Calculated properties

Formula, Space group, System, Method, Remark, Surface energy per unit area [J m-2], experiment
hcp Cu, P6_3/mmc, "(10-11) facet, 7.9-Å-thick slab", DFT (PBEsol), -, 2.1, Cu (Fm-3m): mean surface energy 1.67 J/m² (near melting point)
trigonal GaBN2, P3m1, "(11-20) facet, 8.6-Å-thick slab", vdW-DF-cx, doubtful: it includes the strain energy of another functional's geometry, 0.9, -
Cs, Fm-3m, "(110) surface, 10.7 Å film", DFT (PBEsol), -, 0.1, -
rutile GeO2, P4_2/mnm, "(100) facet, 11.2-Å-thick slab", SevenNet-0 (machine-learned potential), -, 0.8, -
orthorhombic B3NP2, Imm2, "(100) facet, 6.0-Å-thick slab", vdW-DF-cx, doubtful: it includes the strain energy of another functional's geometry, 1.7, -
hexagonal FeSb, P6_3/mmc, "(10-10) facet, 6.8-Å-thick slab", DFT (PBE), doubtful: it includes the strain energy of another functional's geometry, 1.2, -
wurtzite AgBr, P6_3mc, "(11-20) facet, 17.4-Å-thick slab", r2SCAN meta-GGA, doubtful: it includes the strain energy of another functional's geometry, 0.1, -
rhombohedral ordered Sc0.5In0.5N, R-3m, "(11-20) facet, 8.1-Å-thick slab", DFT (PBE), doubtful: it includes the strain energy of another functional's geometry, 2.1, -